Computed values

KCaI2Br (#11); r2SCAN+rVV10; Vzz at the K nucleus 1.09 ×10²¹ V/m²; ηQ(K) 0.71; magnitude of the K quadrupole coupling constant 1.59 MHz; highest K NQR frequency 0.860 MHz; Vzz at the Ca nucleus -1.28 ×10²¹ V/m²; ηQ(Ca) 0.57